DFT results

Crystal & Space group & Theory & Best other order less best altermagnet [meV per magnetic atom] \\
\hline
V2NiAu & P4/mmm & r2SCAN & 18 \\
ScTi3Co2 & No. 26 & r2SCAN & 1.2 \\
alpha-silver(II) fluoride & No. 61 & r2SCAN & 1.0 \\
KLiCuF6 & C2/m & r2SCAN & -1.4 \\